DFT results

r2SCAN+rVV10 predicts that an Al atom (bonded to O and 2 C, and to O of the surface) of intact adsorbed AlMe2(OiPr) on OH-terminated m-ZrO$_2$($\bar{1}$11) (4.5 bridging OH nm⁻²) (coverage 0.75 per nm²) (remark: a bond of the surface opens) has an Al-O bond distance of 1.83 angstrom, a shortest Al–C bond length of 1.98 angstrom, an Al-C bond length (max) of 1.99 angstrom, a d(Al–O_surf) of 1.84 angstrom and a height h above the top non-H atom of the adsorbate-free slab of 1.4 angstrom.